Computed values

HSE06 predicts that interstitial Mo in 2H-tungsten disulfide (remark: a lower state may be missing; this method missed its lab check on levels) has a zero-phonon line for electron capture in charge state +2 of 1.12 eV, a reorganisation energy λ for electron capture by a centre of charge +2 of 0.07 eV, a vertical emission energy for radiative electron capture by the +2 state of 1.05 eV and a luminescence band width at 300 K for capture of an electron by the defect with charge +2 of 0.14 eV.
rev-vdW-DF2 gives an ordered monolayer of the phosphonic acid C6H6F9O3P (R-PO(OH)2 → RPO3H* + H*, R = 1H,1H,2H,2H-perfluorohexyl, H* on a surface anion) on clean anatase TiO2(101) surface (molecules packed at 2.58 per nm², 1 to a cell) (remark: this kind of calculation missed its lab check; such changes were mostly too negative) a vacuum level shift ΔE_vac on coating, excluding band bending of -0.02 eV.
r2SCAN with a full core hole predicts that an O atom (neighbours Ga at 1.88 Å (which has 4 O), Ga at 1.90 Å (4 O), In at 2.12 Å (6 O)) in amorphous In-Ga-Zn oxide (In:Ga:Zn = 2:2:1) (defect-free, quenched sample 7, 1 eV broadening, energy scale calibrated to ZnO's measured peak) (remark: not checked against measurements; a learned potential made the glass) has an O K-edge σ_abs at peak 1 of 3 of 1.22 Mb, a σ_abs at O K-edge peak 2 of 3 of 0.98 Mb and an O K-edge XANES peak cross-section (peak 3 of 3) of 0.35 Mb.
r2SCAN molecular dynamics predicts that one impact of a neutral 5 eV F atom on adsorbate-free buckled-dimer Si(100)-p(2×2) surface (θ_i = 0° from the normal, aim point 0.1 Å off the topmost Si, impact parameter b = 0.10 Å (top Si) and 1.82 Å (Si, 1.4 Å deep), T_slab = 0 K) (remark: not checked against measurements; one trajectory, not a mean) has a relaxed depth of the retained F below the topmost host atom (negative if above) of -0.6 Å, a number of unrestored bonds in the slab between the remaining atoms, after relaxing of 1 and a number of bonds formed anew between the slab's remaining atoms, relaxed structure of 1.
PBEsol on HSE06 geometries predicts that Zr-site Ir in monoclinic zirconia (charge 0, spin 1/2, about C1 symmetry, nucleus: O with 1 Ir at 2.07 Å and 3 Zr at 2.19 to 2.32 Å, 2.07 Å from the atom with the most spin) has an a_iso(¹⁷O) of -8.58 MHz, an A_dip(¹⁷O) (A∥ = A_iso + 2A_dip) of -8.56 MHz, a ¹⁷O quadrupole coupling constant of -4.08 MHz and a net unpaired spin inside the atomic Voronoi polyhedron of 0.055 electrons.
PBEsol on HSE06 geometries predicts that Co on C's site in C in Fd-3m (charge 0, spin 1/2, about C2v symmetry, nucleus: C with 4 C at 1.51 to 1.55 Å, 2.62 Å from the atom with the most spin, mean of 4 alike) has a ¹³C isotropic hyperfine parameter a_iso of 9.87 MHz, a ¹³C anisotropic hyperfine parameter b (A∥ = a + 2b) of 1.55 MHz and a net unpaired spin inside the atomic Voronoi polyhedron of 0.013 electrons.
HSE06 predicts that Al-site Mg adjacent to interstitial H in α-alumina in R-3c, #167 (spin-polarized, total moment 1 μB at charge state -1 and 0 μB at charge state -2, not the lowest-energy structure but a metastable one at charge state -1) (remark: one charge is never the lowest (negative U); the pair isn't bound at some charges; from an extrapolated curve; such barriers missed their lab check, and real ones can be far lower) has a hole capture barrier E_b (classical, CCD, initial charge state q = -2) of 1.13 eV.
LDA on r2SCAN+rVV10 geometries predicts that a freestanding (111)-oriented cubic Fm-3m HfO2 thin film with a thickness of 5 cation layers (44 Å² surface cell, 4 H2O added to each of the top and bottom faces) (remark: not checked against measurements; the film left that phase as it relaxed, and what it became depends on the search; sensitive to the arrangement of H) has a magnitude of the vacuum potential step across the slab of 0.00 eV.
HSE06 band edges on the r2SCAN+rVV10 line-up gives (001)-oriented polar orthorhombic Hf0.5Zr0.5O2 (space group Pca2_1) between short-circuited titanium-terminated TiN(111) electrodes (8 cation planes thick, ordered alloy, rock-salt TiN strained to fit the film, abrupt single-domain model, polarization counted from cubic fluorite, with Nb in place of all the outermost cations and 1/2 O added for each outermost cation at its top interface, polarized toward the top interface) (remark: this method missed its lab check) an electron injection barrier at the electrode from which the polarization points away of 1.40 eV, a Φ_n (P pointing toward the interface) of 1.75 eV, a hole Schottky barrier height with polarization pointing away from the interface of 4.37 eV and a Φ_p (P pointing toward the interface) of 4.02 eV.
optB86b-vdW on r2SCAN geometries gives Mn dissolved in intermetallic ScAl in Pm-3m, #221 (chemical potentials bounded by the elemental phases or spontaneous vacancy formation, competing compounds not considered) (remark: the same calculation in r2SCAN missed its lab check; this route is in doubt) an activation energy for Sc-vacancy-mediated diffusion at equilibrium under Sc-rich conditions, referenced to the most stable site of 4.00 eV, an activation energy for Al-vacancy-mediated diffusion at equilibrium under Sc-rich conditions, referenced to the most stable site of 3.15 eV, an activation energy for Sc-vacancy-mediated diffusion at equilibrium under Al-rich conditions, referenced to the most stable site of 1.67 eV and an activation energy for Al-vacancy-mediated diffusion at equilibrium under Al-rich conditions, referenced to the most stable site of 4.63 eV.
r2SCAN on r2SCAN+rVV10 geometries predicts that intact adsorbed Cl2 on bare β-Si3N4(0001) (coverage 0.67 per nm²) (remark: the surface is metastable, as it has a lower form; at best metastable, as a reacted form is lower) has an E_vac(with adsorbate) − E_vac(without adsorbate) of 0.01 eV.
PBEsol on r2SCAN+rVV10 geometries gives a shorted capacitor of polar (Pca21) Hf0.5Zr0.5O2 (001) between Cu(111) electrodes (8 cation planes thick, ordered alloy, fcc Cu strained to fit the film, abrupt single-domain model, polarization counted from cubic fluorite, polarized from bottom to top, with one O moved from the film's outermost layer into the electrode at the bottom interface, one per 79 Å², neutral cell) (remark: the same calculation in r2SCAN+rVV10 missed its lab check; the moved atom left the layer that it was put in; includes the electrode's rearranging) a total-energy change for uptake of that oxygen atom by the electrode of 0.38 eV.